Simulation summary

crystal & system & method & remark & result \\
\hline
uncovered (10-10) surface of hexagonal wurtzite-type ZnO & ordered monolayer of the carboxylic acid C5H10O2 (R-COOH → RCOO* + H*, R = butyl, H* on a surface anion) & BEEF-vdW on rev-vdW-DF2 geometries & this kind of calculation missed its lab check & grafting density giving the lowest per-molecule energy (of 2.98, 3.98 and 4.47) 2.98 molecules/nm² \\
pristine ZrN(100) & ordered monolayer of the thiol C12H26S (R-SH → RS* + ½ H2, R = dodecyl) & BEEF-vdW on rev-vdW-DF2 geometries & this kind of calculation missed its lab check & grafting density giving the lowest per-molecule energy (of 3.18, 3.82 and 4.77) 4.77 molecules/nm² \\
bare MgO(100) & ordered monolayer of the carboxylic acid C13H26O2 (R-COOH → RCOO* + H*, R = dodecyl, H* on a surface anion) & optB88-vdW on rev-vdW-DF2 geometries & this kind of calculation missed its lab check & grafting density giving the lowest per-molecule energy (of 3.25, 3.79 and 4.55) 4.55 molecules/nm² \\
4H-SiC(0001), with one OH on each top Si atom & ordered monolayer of the aminosilane C11H19NSi (O-H* + R-SiMe2(NMe2) → O-SiMe2R* + HNMe2, R = benzyl) & rev-vdW-DF2 & this kind of calculation missed its lab check; on the hexagonally stacked one of this polytype's two terraces & grafting density giving the lowest per-molecule energy (of 2.04, 2.44 and 3.05) 2.04 molecules/nm² \\